Computed values

Compound	Symmetry	Case	Method	Remark	Result
garnet Y3Al5O12	-	Cu diffusing interstitially, singly positive	DFT-HSE06	this method missed its lab check	3D migration barrier 0.40 eV
bixbyite indium sesquioxide	-	Ta diffusing interstitially, net charge +5	DFT-r2SCAN	In r2SCAN a form with the displaced host atom further from the guest, or the host further rearranged, lies up to 1.2 eV below the lowest compact form	3D migration barrier 1.67 eV
ZrO2	-	Cl migration by the interstitial mechanism, tetragonal, charge -1	RPA+ on HSE06's orbitals	The r2SCAN search in the smaller supercell gave a path whose top lies 0.7 eV above this path's highest saddle in that same cell; With this defect the whole of the smaller supercell can distort from the tetragonal structure, and fall in r2SCAN by 1.8 eV; The lowest form's or the saddle's largest moves, in the smaller cell and then in HSE06, add up to over 0.8 Å, so HSE06's value is less sure; r2SCAN's value in the smaller cell, where this and the later corrections are taken, differs from the larger cell's by 0.20 eV; this method missed its lab check	energy barrier for diffusion within the (0 0 1) plane 0.99 eV
aeschynite-type calcium metatantalate	-	Ca vacancy (V_Ca) diffusion, ion charge: 2, path: the easiest	HSE06 on a learned potential's paths	-	barrier height for migration 3.04 eV
4H-silicon carbide	-	Ar diffusing interstitially, net charge 0	CCSD(T) embedded in RPA+	At the highest saddle the closed shell isn't the lowest electronic state; r2SCAN's value in the smaller cell, where this and the later corrections are taken, differs from the larger cell's by 0.28 eV; The region's orbitals weren't clearly set apart from the rest in both structures, so the two regions may not be alike; this method missed its lab check	energy barrier for diffusion within the (0 0 1) plane 1.99 eV
WS2	P63/mmc	La migration by the interstitial mechanism, bulk 2H, charge +3	DFT-r2SCAN	r2SCAN's barrier changed by -0.44 eV from the smaller supercell to the larger, so it may not be converged in the cell's size	migration energy barrier Em parallel to the (0 0 1) plane 1.82 eV
polar orthorhombic hafnium dioxide	-	S–vacancy pair moving on the O sublattice, doubly positive	DFT-HSE06	-	migration energy barrier along the [0 0 1] direction 1.61 eV; highest saddle-point energy for solute jumps 0.45 eV
MgO	-	F migration by the interstitial mechanism, rock-salt, charge -1	RPA+ on r²SCAN's orbitals	this method missed its lab check	3D migration barrier 0.84 eV